Calculated properties

Task: estimate the HSE06+D3 result for Pd4PtCu4Zn (space group R3m).
Answer: average volume per atom 12.8 Å^3/atom